HSE06 predicts that a substitutional Lu impurity at the Zr site (Lu_{Zr}) (7-fold site) in tetragonal Zr₅Te₄ (space group I4/m) (sublattice concentration 1/15) has a density of electronic states g(E) within roughly 0.4 eV on either side of the Fermi level of 0.534 states/eV per atom.

r²SCAN gives the (010) surface plane of orthorhombic NbVMo₂B₄ (space group Amm2) (thickness t = 4.7 Å) a γ_surf of 4.03 J/m2.

GGA-PBEsol predicts that a substitutional S impurity at the As site (S_{As}) (site 2 of 5) in monoclinic Ga₂Al₄As₅Sb (space group Cm) (sublattice concentration 1/15) (remark: doubtful) has an energy of substitution of -0.06 eV.

GGA-PBEsol predicts that Mg2RuIn (space group P63/mmc) has a bulk modulus B_0 of 86 GPa.

GGA-PBEsol predicts that the (101) surface plane of tetragonal Nb₅Ga₃ (space group I4/mcm) (thickness t = 9.0 Å) has a γ_surf of 2.33 J/m2.

HSE06 gives a substitutional I impurity at the Te site (I_{Te}) (4-fold site) in monoclinic Pd₃Te₄ (space group C2/m) (sublattice concentration 1/16) a density of electronic states g(E) within roughly 0.4 eV on either side of the Fermi level of 0.427 states/eV per atom.

HSE06 predicts that a neutral Ti vacancy (next to 3 N) in Ti4BN2 (space group Cmcm) (42-atom cell, from the pure elements) (remark: doubtful: it includes the strain energy of another functional's geometry) has an E_f of 4.43 eV.

WC predicts that a neutral Be vacancy defect (Vac_{Be}) (10-fold site) in rhombohedral Be₁₇Ta₂ (space group R3̄m) (supercell of 38 atoms) has a density of electronic states g(E) within roughly 0.4 eV on either side of the Fermi level of 0.194 states/eV per atom.